{"formula": "Pm-3m ScAl3(110) on I-42d CuAlSe2(101)", "xc": "r2SCAN+rVV10", "remark": "this method failed a lab check: work of separation", "work of separation [J/m²]": 1.60}
{"formula": "I-42m Cu2CdSnTe4(001) on P63/mmc BN(0001)", "xc": "r2SCAN+rVV10", "work of separation [J/m²]": 0.27, "shortest distance across [Å]": 3.53, "interface dipole [eV]": 0.30}
{"formula": "Immm CsS(101) on C2/c Lu2SiO5(20-1)", "xc": "r2SCAN+rVV10", "work of separation [J/m²]": 0.66, "shortest distance across [Å]": 2.76, "interface dipole [eV]": -2.72}
{"formula": "P6/mmm YSi2(10-11)/P6/mmm HfB2(0001) junction", "xc": "r2SCAN+rVV10", "work of separation [J/m²]": 3.51, "shortest distance across [Å]": 2.68, "contact potential [eV]": -0.73}
{"formula": "amorphous Nb0.8Tb0.2O2.3 on GaN", "xc": "dielectric-dependent PBE0", "remark": "a learned potential made the glass; 4f levels left out", "calculated insulator gap [eV]": 5.171}
{"formula": "I-42d SiO2(110)/P63/mmc Ru(10-11) junction", "xc": "r2SCAN+rVV10", "remark": "this method missed its lab check", "electronic permittivity of the film along the normal": 2.20}
{"formula": "I-42m Cu2ZnSiTe4(001) on Fm-3m CaSe(100)", "xc": "r2SCAN+rVV10 with HSE06 band edges", "valence offset (film less substrate) [eV]": 1.09, "conduction offset (film less substrate) [eV]": -0.88}
{"formula": "Fd-3m LaMg2(111) on P21/m V2O5(001)", "xc": "r2SCAN+rVV10", "shortest distance across [Å]": 1.98, "interface dipole [eV]": -4.06}
{"formula": "Fm-3m VH2(111)/Fd-3m MgCu2(111) junction", "xc": "r2SCAN+rVV10", "work of separation [J/m²]": 2.41, "shortest distance across [Å]": 1.71, "contact potential [eV]": 0.07}
{"formula": "I4/mcm KN3(100) on I4/mcm TlInTe2(110)", "xc": "r2SCAN+rVV10 with HSE06 band edges", "valence offset (film less substrate) [eV]": -1.92, "conduction offset (film less substrate) [eV]": 2.69}
{"formula": "amorphous Al0.9Ba0.1O1.45 on GaSb", "xc": "r2SCAN with hybrid band edges", "remark": "a learned potential made the glass; this method failed its lab check", "electron barrier [eV]": 2.373, "hole barrier [eV]": 4.291}
{"formula": "Fm-3m NdSe(100)/P63/mmc V2AlC(0001) junction", "xc": "r2SCAN+rVV10", "work of separation [J/m²]": 2.24, "shortest distance across [Å]": 2.60, "contact potential [eV]": -2.38}
{"formula": "Imm2 Cu2GeTe3(010) on a F-43m CdS(110) substrate", "xc": "r2SCAN+rVV10 with HSE06 band edges", "remark": "this method failed a lab check: a barrier's change between two metals on one substrate", "electron barrier [eV]": 0.41, "hole barrier [eV]": 1.70}
{"formula": "F-43m AlP(110) on F-43m ZnS(110)", "xc": "r2SCAN+rVV10", "valence offset (film less substrate) [eV]": 0.59}
{"formula": "ScSi–Si(111) interface, with Ti segregated at the interface", "xc": "r2SCAN", "interface energy [J/m²]": 0.68}
{"formula": "crystalline Ru3Cr/amorphous ZrO2, with 4.5 O/nm² at the interface", "xc": "r2SCAN with HSE06 band edges", "remark": "a learned potential made the glass; doubtful", "hole barrier [eV]": 3.18}
{"formula": "Pm-3m LuMg(100)/P63mc InN(10-10) junction", "xc": "r2SCAN+rVV10", "shortest distance across [Å]": 2.28, "interface dipole [eV]": -0.85}
{"formula": "VIr on ZnO(10-10)", "xc": "r2SCAN", "interface energy [J/m²]": 1.36}
{"formula": "Pm-3m YZn(110)/F-43m BN(110) junction", "xc": "r2SCAN+rVV10", "remark": "this method failed a lab check: work of separation", "work of separation [J/m²]": 1.54}
{"formula": "F-43m CdSe(110)/Fd-3m La2Zr2O7(110) interface", "xc": "r2SCAN+rVV10 with HSE06 band edges", "valence offset (film less substrate) [eV]": 1.38, "conduction offset (film less substrate) [eV]": -2.78}
{"formula": "P-6m2 MoP(10-10) on P63/m Ba4Ta2O9(10-10)", "xc": "r2SCAN+rVV10", "shortest distance across [Å]": 3.23, "interface dipole [eV]": 1.53}
{"formula": "P42/mnm GeO2(100)/Pn-3m Cu2O(110) interface", "xc": "r2SCAN+rVV10 with HSE06 band edges", "valence offset (film less substrate) [eV]": -2.86, "conduction offset (film less substrate) [eV]": -1.06}
{"formula": "I4/mcm TiSb2(110) on P4/nmm NdOCl(001)", "xc": "r2SCAN+rVV10", "shortest distance across [Å]": 2.51, "interface dipole [eV]": 0.84}
{"formula": "F-43m CuI(110) on I-42d ZnSnAs2(110)", "xc": "HSE06", "remark": "not checked against measurements", "valence offset (film less substrate) [eV]": -0.25, "conduction offset (film less substrate) [eV]": 1.63}